First-principles data

short-circuited Ru(0001)/HfO2(111)/Ru(0001) capacitor with a polar Pca2_1 film, 6 cation planes thick, hcp Ru strained to fit the film, abrupt single-domain model, polarization counted from cubic fluorite, with 1/2 H added for each outermost cation at its top interface, at the top electrode; r2SCAN+rVV10 (remark: this method missed its lab check; includes any change in the interface's bonding); change in electron barrier height on polarisation reversal (pointing away from the electrode minus towards it) 0.05 eV; screening length λ_eff 0.006 Å
short-circuited TiN(111)/ZrO2(001)/TiN(111) capacitor with a polar Pca2_1 film and Ti-terminated electrodes, 8 cation planes thick, rock-salt TiN strained to fit the film, abrupt single-domain model, polarization counted from cubic fluorite, with 1/2 N added for each outermost cation at its top interface, at the bottom electrode; TASK on r2SCAN+rVV10 geometries (remark: the same calculation in r2SCAN+rVV10 missed its lab check; a band edge is near the Fermi level in r2SCAN+rVV10, so carriers may spill into the film; electrons in the film probably pin an interface's barrier; includes any change in the interface's bonding); change in electron barrier height on polarisation reversal (pointing away from the electrode minus towards it) 0.89 eV
short-circuited RuO2(100)/Hf0.5Zr0.5O2(001)/RuO2(100) capacitor with a polar Pca2_1 film and O-terminated electrodes, 8 cation planes thick, ordered alloy, rutile RuO2 strained to fit the film, abrupt single-domain model, polarization counted from cubic fluorite, with 1/2 O added for each outermost cation at its top interface, at the bottom electrode; RPBE on r2SCAN+rVV10 geometries (remark: the same calculation in r2SCAN+rVV10 missed its lab check; sensitive to spin; includes any change in the interface's bonding); change in electron barrier height on polarisation reversal (pointing away from the electrode minus towards it) 1.27 eV
wurtzite Al0.67Sc0.33N(0001) thin-film capacitor with its top and bottom Nb(111) electrodes shorted together, 8-cation-layer monodomain film, minority cations ordered in zigzag chains, sharp interfaces, bcc Nb electrodes strained to the film lattice; LDA on r2SCAN+rVV10 geometries (remark: the same calculation in r2SCAN+rVV10 missed its lab check; the electrode is strained by up to 5.3%; includes any change in the interface's bonding); change in electron barrier height on polarisation reversal (pointing away from the electrode minus towards it) 0.23 eV